Simulation summary

1. Pb5S3Se2 (space group R-3m, rhombohedral), (11-20) surface, slab thickness = 8.5 Å: DFT (PBEsol) calculated energy gap 1.15 eV
2. ZrV2Si6 (space group C222, orthorhombic): r2SCAN meta-GGA calculated energy gap 0.00 eV